Simulation summary

crystal	space group	system	functional	remark	result
Ag3VSe4	P-43m	-	HSE06 hybrid DFT	-	hole effective mass (harmonic mean over directions) 0.632 mₑ
MgAl$_2$SeS$_3$	Cm	-	SCAN	doubtful	hole effective mass (harmonic mean over directions) 1.148 mₑ
Sr$_4$PSbCl$_2$	P2/m	-	TM	-	hole effective mass (harmonic mean over directions) 0.507 mₑ
Sr$_2$Ca$_2$Mg$_2$P$_2$BiSb	Cm	-	DFT (PBEsol)	-	hole effective mass (harmonic mean over directions) 0.352 mₑ; enthalpy of mixing ΔH$_{mix}$ from the Cmc21 end members SrCaMgPSb and SrCaMgPBi 0.777 meV/atom
SrCa$_3$Cu$_2$Sb$_2$	P$\bar{4}$m2	-	r2SCAN meta-GGA	doubtful: the gap is so narrow that the bands may be inverted	hole effective mass (harmonic mean over directions) 0.051 mₑ
Ga$_4$AlP$_3$Sb$_2$	Cm	-	r2SCAN+SOC	-	hole effective mass (harmonic mean over directions) 0.177 mₑ
AlPSiS	P3m1	-	rVV10	-	hole effective mass (harmonic mean over directions) 0.466 mₑ; G$_{VRH}$ 21.82 GPa; isotropic Young's modulus in the Voigt–Reuss–Hill (VRH) scheme 54.91 GPa; stiffness matrix element C11 135.6 GPa; stiffness matrix element C12 30.47 GPa
Rb2SrZn2Se4	C2/m	-	HLE16	doubtful	hole effective mass (harmonic mean over directions) 1.227 mₑ
MgZn2Cd3SeSTe4	Cm	-	r2SCAN meta-GGA	-	hole effective mass (harmonic mean over directions) 0.281 mₑ; enthalpy of mixing ΔH$_{mix}$ from the Cm end members Mg$_3$Cd$_3$SeSTe$_4$ and Zn$_3$Cd$_3$SeSTe$_4$ 6.743 meV/atom
Cd$_2$SnBr$_6$	C2/m	-	rVV10	doubtful	hole effective mass (harmonic mean over directions) 1.177 mₑ
InGaSe$_2$	P3m1	freestanding sheet, 1L	r2SCAN+D3(BJ)	-	hole effective mass (harmonic mean over directions) 3.509 mₑ
Ag$_4$AlGa$_3$Te$_8$	P1	-	r2SCAN meta-GGA	doubtful	hole effective mass (harmonic mean over directions) 0.785 mₑ